compound; symmetry; method; principal EFG component Vzz at the Zr site [×10²¹ V/m²]; EFG asymmetry parameter η at the Zr site; magnitude of CQ(Zr) [MHz]; highest NQR transition frequency for Zr [MHz]
silver copper zirconium selenide AgCuZrSe3; Cmcm; r2SCAN meta-GGA; 4.15; 0.22; 17.7; 5.25